DFT results

Si dangling bond back-bonded to three O atoms near the interface of SiO₂ on the polar (0001) and (000-1) faces of 4H-SiC, depth 4.6 Å in a-SiO₂ from interface 1, on Si-face 4H-SiC (0001)
functional: r2SCAN
remark: one site in one model; shallow levels aren't counted
equilibrium charge state for EF = E_VBM of 4H-SiC: 1 e
equilibrium charge state at EF = EC in 4H-SiC: 0.00 e